DFT results

With r²SCAN+rVV10 shifted to the HSE06 gap, we obtain for C$_{44}$H$_{26}$ (P-1, no. 2) a refractive index at long wavelengths of 2.12, an electronic permittivity of 4.51, a refractive index at 589 nm of 2.43, a birefringence at long wavelengths of 0.851, a birefringence at 589 nm of 1.384 and an onset of direct absorption at 1 per μm of 2.46 eV.
With r2SCAN, we obtain for CoZr$_4$P (P4/mcc, no. 124) a resistivity times mean free path along worst axis of 23.3 ×10⁻¹⁶ Ω m² and a spin polarisation of current of -3 %.
With r2SCAN, we obtain for PuRbO$_3$ (Pm-3m, no. 221) a nearest neighbours (Pu–O) of 2.14 Å and a nearest neighbours (Rb–O) of 3.03 Å.
Calculations on MnBaLi$_3$N$_3$ (R-3, no. 148) with HSE06 yield a theoretical band gap of 2.23 eV.
With r²SCAN+rVV10, we obtain for NpGeBr$_6$ (C2/m, no. 12) an electron mass (at 11° from a) of 2.7 m_e and an electron mass (at 11° from the normal to the ab plane) of 25 m_e.
Calculations on Cr3Ga (Fm-3m) with r2SCAN yield a unscreened plasma energy of free electrons of 1.69 eV, a lowest plasmon of 15.35 eV, a sunlight absorbed by an opaque piece of 49 %, a daylight through a 10 nm film of 26 % and a mean interband ε2 from 800 to 2500 nm of 31.
With r2SCAN, we obtain for Mo$_3$Er$_2$Si$_4$ (P2$_1$/c, no. 14) a states at the Fermi level per eV per atom of its element (Er 5d) of 0.19, a states at the Fermi level per eV per atom of its element (Mo 4d) of 0.65 and a states at the Fermi level per eV per atom of its element (Si 3p) of 0.068.
Calculations on Y12Pd6Sn (Im-3) with r2SCAN yield an elastic constant (C11) of 104 GPa, an elastic constant (C12) of 43.5 GPa and an elastic constant (C44) of 20.9 GPa.
Calculations on LiEu$_2$AlC$_4$N$_8$ (C2/c, no. 15) with r2SCAN yield a theoretical band gap of 0.45 eV.
Calculations on Ga$_2$Ni$_4$ZrLa (P-6m2, no. 187) with r2SCAN yield a nearest neighbours (Ni–Ga) of 2.45 Å, a nearest neighbours (Zr–Ni) of 2.55 Å and a nearest neighbours (La–Ni) of 3.00 Å.
With r²SCAN+rVV10, we obtain for BiTh (Pm-3m, no. 221) a permittivity at 633 nm (ε1) of 18 and a permittivity at 633 nm (ε2) of 19.
Calculations on Mo$_2$Nd$_2$O$_7$ (I4$_1$/a, no. 88) with r²SCAN+U yield a site moments without 4f moments (Mo) of 1.17 μB.
Calculations on Bi3O4Br (Pnna) with r²SCAN + SOC yield a valence spin splitting of 0.00 meV, a valence spin splitting coefficient α of 0.00 eV Å, a conduction spin splitting of 0.00 meV and a conduction spin splitting coefficient α of 0.00 eV Å.
With r2SCAN, we obtain for InZn$_2$Pd$_8$ (C2/m, no. 12) a mean Bader basin volume (Pd) of 16.0 Å³, a mean Bader basin volume (Zn) of 11.2 Å³ and a mean Bader basin volume (In) of 14.5 Å³.
Calculations on Rh$_{10}$BP$_4$ (R-3m, no. 166) with r2SCAN yield a field gradient Vzz (B) of -0.48 ×10²¹ V/m², a field gradient's asymmetry (B) of 0.00, a quadrupole coupling size (B) of 0.473 MHz and a highest NQR line (B) of 0.237 MHz.
Calculations on USr$_2$K$_2$Se$_6$ (C2/m, no. 12) with r²SCAN+rVV10 yield a band centre from the valence band top (filled shells, Se 4p) of -1.31 eV.
Calculations on Pt$_2$CoK$_2$O$_6$ (C2/m, no. 12) with HSE06 yield a theoretical least direct gap of 3.28 eV and a theoretical band gap with spin-orbit coupling of 3.14 eV.
Calculations on Ba$_2$GeTe$_2$Se$_2$ (P2$_1$/m, no. 11) with r²SCAN+rVV10 yield a distance to the next valence band of 0.35 eV.
Calculations on Mo$_2$ZnO$_4$ (P-1, no. 2) with r²SCAN+U yield an elastic constant (C44) of 68.7 GPa, an elastic constant (C55) of 43.6 GPa, an elastic constant (C66) of 44.2 GPa, an elastic constant (C14) of 8.7 GPa, an elastic constant (C15) of 5.7 GPa and an elastic constant (C16) of 0.3 GPa.
Calculations on Cd$_3$TeS$_2$ (Fdd2, no. 43) with r²SCAN+rVV10 yield a mean Bader charge (Cd) of 0.83 e, a mean Bader charge (Te) of -0.63 e and a mean Bader charge (S) of -0.93 e.
With r2SCAN, we obtain for GaCu$_6$Ca$_{12}$ (Im-3, no. 204) a reflectance (450 nm) of 53 %, a reflectance (550 nm) of 64 %, a reflectance (633 nm) of 60 % and a reflectance (650 nm) of 60 %.
With r²SCAN shifted to the HSE06 gap, we obtain for W$_2$LuLiO$_8$ (P2/c, no. 13) a refractive index at long wavelengths of 2.10, an electronic permittivity of 4.41, a refractive index at 589 nm of 2.15, a birefringence at long wavelengths of 0.099, a birefringence at 589 nm of 0.109 and a Abbe number of 30.
With r2SCAN, we obtain for Cr4O2SeS (Pm) a volume of 14.8 Å³ per atom.
Calculations on Cs$_2$GeI$_4$ (I4/mmm, no. 139) with r²SCAN+rVV10 yield an electron mass (in the ab plane) of 0.13 m_e and an electron mass (along c) of 18 m_e.
Calculations on Ti3Nb2Si4 (P21/c) with r2SCAN yield a reflectance (450 nm) of 45 %, a reflectance (550 nm) of 49 %, a reflectance (633 nm) of 54 % and a reflectance (650 nm) of 55 %.
Calculations on ScPS (P4/nmm) with r2SCAN yield a colour CIELAB (L*) of 73, a colour CIELAB (a*) of 2, a colour CIELAB (b*) of 1 and a colour CIELAB (C*) of 2.
With r2SCAN, we obtain for Ni4IrPt3 (C2/m) an elastic constant (C11) of 371 GPa, an elastic constant (C12) of 193 GPa, an elastic constant (C13) of 143 GPa, an elastic constant (C22) of 365 GPa, an elastic constant (C23) of 192 GPa and an elastic constant (C33) of 397 GPa.
Calculations on Sc6PtAg5 (Immm) with r2SCAN (remark: metallic, and in good metals electrons carry most of the heat) yield a bulk over shear modulus of 2.74, a longitudinal sound speed of 4.50 km/s, a transverse sound speed of 2.23 km/s, a mean sound speed of 2.50 km/s, a Debye temperature of 277 K and a minimum lattice thermal conductivity of 0.69 W/(m K).
Calculations on MnZn$_4$Se$_5$ (R3m, no. 160) with r²SCAN shifted to the HSE06 gap yield a refractive index at long wavelengths of 2.45, an electronic permittivity of 5.99, a refractive index at 589 nm of 2.61, a birefringence at long wavelengths of 0.015, a birefringence at 589 nm of 0.023 and an onset of direct absorption at 1 per μm of 2.56 eV.
With r²SCAN+rVV10, we obtain for C$_4$H$_{10}$Cl$_2$FeN$_2$ (C2/c, no. 15) an effective density of valence states at 300 K of 6.2e+20 per cm³, a distance to the next valence band of its spin of 0.09 eV and a distance to the valence top of the other spin of 1.23 eV.
Calculations on Sr$_3$Ge$_2$Si$_2$ (Immm, no. 71) with r2SCAN (remark: metallic, and in good metals electrons carry most of the heat) yield a bulk over shear modulus of 1.44, a longitudinal sound speed of 4.66 km/s, a transverse sound speed of 2.80 km/s, a mean sound speed of 3.10 km/s, a Debye temperature of 310 K and a minimum lattice thermal conductivity of 0.65 W/(m K).
With r²SCAN+rVV10, we obtain for La6Bi5Te (C2/m) (remark: metallic, and in good metals electrons carry most of the heat) a bulk over shear modulus of 1.76, a longitudinal sound speed of 3.52 km/s, a transverse sound speed of 2.01 km/s, a mean sound speed of 2.23 km/s, a Debye temperature of 201 K and a minimum lattice thermal conductivity of 0.39 W/(m K).